AlMgSiN3 (#4); HSE06; magnetic moment: 0.00 μB/atom
CoO (#194); HSE06; calculated smallest direct gap: 3.72 eV; theoretical density: 6.46 g/cm3; vs measured: CoO (Fm-3m): density = 6.44 g/cm³ (single crystal, 298 K)